Computed values

Cs2SnI6 (space group Fm-3m), +2% uniaxial strain along [001] by LDA => strain energy E_s 0.468 meV atom⁻¹, applied uniaxial stress (σ > 0 for tension) 0.245 GPa
ScInAlN3 (space group No. 44), -0.5% [001] uniaxial strain by GGA-PBEsol => strain energy E_s 0.355 meV atom⁻¹, applied uniaxial stress (σ > 0 for tension) -1.816 GPa
W2S3Se, sheet, +1% uniaxial strain along a shortest lattice vector by Stillinger-Weber (force field) => strain energy E_s 1.057 meV atom⁻¹, uniaxial stress (tension positive) 1.179 N/m
Ti4VCN4 (space group No. 71), under biaxial strain of -1% in the (001) plane by PET-OMAD-S (machine-learned potential) => strain energy E_s 3.248 meV atom⁻¹, mean in-plane stress σ_∥ (positive = tensile) -5.660 GPa
Cd2Hg2STe3 (space group No. 6), under biaxial strain of -1.2% in the (100) plane by PET-OMAD-S+D3(BJ) (machine-learned potential) => strain energy E_s 0.951 meV atom⁻¹, mean in-plane stress σ_∥ (positive = tensile) -0.421 GPa
Hf3Zr2N5 (space group Immm), -1% biaxial strain in the (100) plane by PET-OMAD-S (machine-learned potential) => strain energy E_s 3.651 meV atom⁻¹, mean in-plane stress σ_∥ (positive = tensile) -5.090 GPa
W3MoO12 (space group No. 25), -2.4% [010] uniaxial strain by PET-OMAD-S (machine-learned potential) => strain energy E_s 5.056 meV atom⁻¹, applied uniaxial stress (σ > 0 for tension) -4.815 GPa
CdSnO3 (space group No. 12), under biaxial strain of +0.8% in the (100) plane by GGA-PBEsol => strain energy E_s 0.625 meV atom⁻¹, mean in-plane stress σ_∥ (positive = tensile) 1.138 GPa
ZnHgSSe (space group No. 160), +2% [11-20] uniaxial strain by Stillinger-Weber (force field) => strain energy E_s 2.357 meV atom⁻¹, applied uniaxial stress (σ > 0 for tension) 1.588 GPa
Ca2TiGeN4 (space group I-4), -1% biaxial strain in the (001) plane by PET-OMat-S+D3(BJ) (machine-learned potential) => strain energy E_s 0.475 meV atom⁻¹, mean in-plane stress σ_∥ (positive = tensile) -0.540 GPa
InAlP2 (space group No. 115), +0.5% [001] uniaxial strain by SevenNet-0 (machine-learned potential) => strain energy E_s 0.122 meV atom⁻¹, applied uniaxial stress (σ > 0 for tension) 0.331 GPa
Sc3AlN4 (space group No. 6), under biaxial strain of -2% in the (010) plane by SevenNet-l3i5 (machine-learned potential) (remark: doubtful) => strain energy E_s 4.305 meV atom⁻¹, mean in-plane stress σ_∥ (positive = tensile) -2.466 GPa
PtHg2 (space group No. 123), +3% [110] uniaxial strain by PET-MAD-S 1.6 (machine-learned potential) => strain energy E_s 2.215 meV atom⁻¹, applied uniaxial stress (σ > 0 for tension) 1.105 GPa
β-Ge3N4 (space group No. 176), under biaxial strain of -1.5% in the (0001) plane by PET-MAD-S 1.6 (machine-learned potential) => strain energy E_s 7.068 meV atom⁻¹, mean in-plane stress σ_∥ (positive = tensile) -6.360 GPa
B2S2Te (space group I41md), -3.6% uniaxial strain along [110] by GGA-PBE => strain energy E_s 9.213 meV atom⁻¹, applied uniaxial stress (σ > 0 for tension) -4.870 GPa
CdZnCl4 (space group No. 12), shear strain of +3% between the [010] and [001] directions by PBEsol+D3(BJ) => strain energy E_s 1.398 meV atom⁻¹, tangential stress 0.686 GPa
Ba3Ti2SnO9 (space group No. 65), +1.2% [100] uniaxial strain by SevenNet-0 (machine-learned potential) => strain energy E_s 1.461 meV atom⁻¹, applied uniaxial stress (σ > 0 for tension) 2.842 GPa
wurtzite GaP (space group P63mc), -1.5% biaxial strain in the (0001) plane by GGA-PBE => strain energy E_s 5.953 meV atom⁻¹, mean in-plane stress σ_∥ (positive = tensile) -2.974 GPa
Fe3Co3Ni4 (space group No. 99), +2% [001] uniaxial strain by MEAM (force field) => strain energy E_s 3.039 meV atom⁻¹, applied uniaxial stress (σ > 0 for tension) 4.315 GPa
Ga3AlP3As (space group No. 38), +1.2% [100] uniaxial strain by GFN1-xTB (tight binding) => strain energy E_s 0.905 meV atom⁻¹, applied uniaxial stress (σ > 0 for tension) 1.076 GPa
TlGaSSe (space group P3m1), +1.5% biaxial strain in the (0001) plane by PBE+D3(BJ) => strain energy E_s 2.770 meV atom⁻¹, mean in-plane stress σ_∥ (positive = tensile) 1.171 GPa
CdHgZn2S4 (space group No. 156), (10-10)-plane biaxial strain: +2%, cell clamped out of plane by Stillinger-Weber (force field) => strain energy E_s 9.511 meV atom⁻¹, mean in-plane stress σ_∥ (positive = tensile) 3.184 GPa
C14 Laves phase TiFe2, (0001)-plane biaxial strain: -2.4%, cell clamped out of plane by EAM (force field) => strain energy E_s 21.45 meV atom⁻¹, mean in-plane stress σ_∥ (positive = tensile) -11.30 GPa
AlB2N2P (space group No. 8), (001)-plane biaxial strain: +1%, cell clamped out of plane by r2SCAN+D3(BJ) => strain energy E_s 1.641 meV atom⁻¹, mean in-plane stress σ_∥ (positive = tensile) 2.494 GPa